Calculated properties

crystal  symmetry  case  theory  E_form [eV]
monoclinic K4HClBr2  P2/m  point defect Cu_i^{0}, 32-atom cell, from the pure elements  MACE-MPA-0+D3(BJ) (machine-learned potential)  1.94